First-principles data

hybrid DFT (HSE06) predicts that ScAlN2 (space group #26) has a calculated band gap E_g of 4.23 eV.